DFT results

With r2SCAN, we obtain for NiPd2 (#71) an average Ni Bader charge of 0.33 e and an average Pd Bader charge of -0.17 e.